When CrTi2NbN4 (space group R3m) is calculated with r2SCAN+rVV10, the density of electronic states g(E) within roughly 0.4 eV on either side of the Fermi level is 0.387 states/eV per atom, the spin polarization around the Fermi energy is 2.07 % and the max. atomic spin moment m_s is 2.427 μB.
We ran PBEsol on Al(Ni) (site 1 of 4) in Fe2PtNi2 (space group P4mm) (25% Al) (remark: doubtful) and found that its density of electronic states g(E) within roughly 0.4 eV on either side of the Fermi level is 0.996 states/eV per atom, its spin polarization around the Fermi energy is -35.67 %, its total spin magnetic moment of the cell is 11.89 μB and its max. atomic spin moment m_s is 2.688 μB.